In2CTe [I-42d] / DFT (r2SCAN) / bulk modulus: 71 GPa
AgCuAl2S4 [I-42m] / r²SCAN's bands fitted to HSE06's (with spin-orbit coupling) / band gap of the bands used, in HSE06 with spin-orbit coupling: 2.59 eV